amorphous InGaZnO4, O atom (bonded to 2 In, 1 Ga and 1 Zn at 1.91 to 2.41 Å), defect-free, quenched sample 3 by HSE06 on r²SCAN geometries (remark: such values missed their lab check; a learned potential made the glass) → C_Q(¹⁷O) -2.33 MHz